orthorhombic Zn2Mg4Ca (Cmmm); r2SCAN; plasma energy ħω_p 6.58 eV; root mean square (RMS) electron velocity on the Fermi surface 9.17 ×10⁵ m/s; electrical resistivity times electron MFP 10.8 ×10⁻¹⁶ Ω m²; lowest free-carrier plasma energy 6.05 eV; largest principal value of ωp 6.98 eV; ρλ product along the best axis 10.0 ×10⁻¹⁶ Ω m²
tetragonal PbCa4Po5 (I4/mmm); r2SCAN+rVV10; atomic volume 34.9 Å^3/atom
Zr2VPd (P4/mmm); r2SCAN; reflection dip wavelength λ_dip 440 nm; minimum reflectance of the dip 47 %
triclinic InCsBr3 (P-1); r2SCAN+rVV10; band gap pressure coefficient 102 meV/GPa; calculated V(dE_g/dV) -0.91 eV; calculated direct band gap deformation potential ∂Eg,dir/∂ln V -0.74 eV; bulk modulus 8.9 GPa
rhombohedral Ir4Zr2MgY (R-3m); r2SCAN; Re εr at 633 nm wavelength -1.6; absorptive part ε2 of the complex permittivity for 633 nm light 14
tetragonal Ba3O5C (I4/mcm); r2SCAN; average volume of barium atoms by Bader partitioning 22.6 Å^3; average volume of carbon atoms by Bader partitioning 2.6 Å^3; average volume of oxygen atoms by Bader partitioning 13.7 Å^3
orthorhombic ScYGe2 (Pmc21); r2SCAN; plasma energy ħω_p 3.62 eV; root mean square (RMS) electron velocity on the Fermi surface 4.96 ×10⁵ m/s; electrical resistivity times electron MFP 19.0 ×10⁻¹⁶ Ω m²; lowest free-carrier plasma energy 2.08 eV; largest principal value of ωp 5.34 eV; ρλ product along the best axis 8.89 ×10⁻¹⁶ Ω m²
Sr2InReO6 (P21/c); r2SCAN; average volume of strontium atoms by Bader partitioning 16.0 Å^3; average volume of indium atoms by Bader partitioning 11.1 Å^3; average volume of rhenium atoms by Bader partitioning 10.2 Å^3; average volume of oxygen atoms by Bader partitioning 13.1 Å^3
monoclinic YHo2Rb3Se6 (C2/m); r2SCAN+rVV10; closest Ho–Se contact distance 2.86 Å; closest Y–Se contact distance 2.88 Å; closest Rb–Se contact distance 3.39 Å
monoclinic Rb3H3P2O8 (C2/m); r2SCAN; hole effective mass at 2 degrees from the crystallographic a direction 6.2 m₀; hole effective mass along b 7.3 m₀; hole effective mass at 2° from the c* axis 7.4 m₀
hexagonal CuHoSi (P63/mmc); r2SCAN; Re εr at 633 nm wavelength -8.9; absorptive part ε2 of the complex permittivity for 633 nm light 16
tetragonal CuCoGe (P4/nmm); r2SCAN; R(450 nm) 52 %; R(550 nm) 54 %; R(633 nm) 59 %; R(650 nm) 60 %